CdSc2Zr in P4/mmm by PBEsol -> average volume per atom 21.8 Å^3/atom
SnCl3Br in Pmn21, 2 GPa by rev-vdW-DF2 -> average volume per atom 27.9 Å^3/atom